Computed values

monoclinic C6H6BFO2 [P2_1/c] by RS-DDH => calculated energy gap 6.56 eV
trigonal Al3Ga3P4As2 [P3m1] by PET-OMAD-S (machine-learned potential) => cell volume per atom 21.1 Å3/atom
Na3AuTe2 [I4132], +3.6% uniaxial strain along [111] by PBEsol => cell volume per atom 30.3 Å3/atom
rhombohedral AlBN2 [R3m], cell parameters taken from GaBN2 by GW (G₀W₀@HSE06) => calculated energy gap 5.07 eV
rhombohedral GaBPAs [R3m], biaxially strained by +1.2% in the (0001) plane by BEEF-vdW => frequency of the lowest Γ-point optical mode (negative values denote imaginary frequencies) 99.74 cm^-1
rhombohedral Cu2NiCo2 [R-3m] by EAM (force field) => frequency of the lowest Γ-point optical mode (negative values denote imaginary frequencies) 71.91 cm^-1
tetragonal Sc2Sr2O5 [P4/mmm], -3% strain along [100], no Poisson relaxation by r2SCAN (remark: doubtful) => harmonic average of the effective mass of holes over crystal directions 1.156 m0
orthorhombic CoPtFe5Mn [Amm2] by PBEsol => distance from manganese to the furthest atom in its first coordination sphere 3.021 Å
trigonal Ti4S3SeTe4 [P3m1] by rev-vdW-DF2 => formation energy from the elements -0.89 eV per atom
triclinic Ge3H10Cl2N2O4 [P-1] by DD-RSH-CAM => calculated energy gap 7.67 eV
hexagonal CrGe2 [P6_222] by TASK (remark: doubtful) => electron effective mass m* 1.18 m0
rhombohedral InKBr3 [R-3] by PBEsol => harmonic average of the effective mass of holes over crystal directions 1.072 m0, Hill-averaged shear modulus GH 5.07 GPa, Young's modulus (Voigt–Reuss–Hill average) 13.83 GPa, elastic stiffness c11 27.39 GPa, elastic stiffness c12 15.36 GPa
V3Mo2Cr4 [P-3m1], at 5 GPa by BEEF-vdW => DOS near EF (about ±0.2 eV) 0.585 states/eV per atom
orthorhombic CuSi [Immm] by HSE06 (remark: doubtful: it includes the strain energy of another functional's geometry) => formation energy from the elements 0.10 eV per atom
tetragonal NiCo4RhIr2 [P4/mmm] by HLE17 => DOS near EF (about ±0.2 eV) 0.846 states/eV per atom, spin polarisation near the Fermi level -62.72 %, highest spin magnetic moment among all atomic sites 1.932 Bohr magnetons
VHfTaS6 [R-3], R-3 order with 100% unlike pairs by r²SCAN+D3(BJ) => DOS near EF (about ±0.4 eV) 0.362 states/eV per atom, spin polarisation near the Fermi level 94.70 %, highest spin magnetic moment among all atomic sites 1.756 Bohr magnetons, ΔE relative to the R3 configuration 0.294 meV per atom